crystal & space group & method & net spin moment [μB/atom] \\
\hline
cubic La₂NiCu intermetallic & Fm3̄m & DFT-r2SCAN & 0.00 \\
tetragonal ZrOSe & P4/nmm & optB86b-vdW & 0.00 \\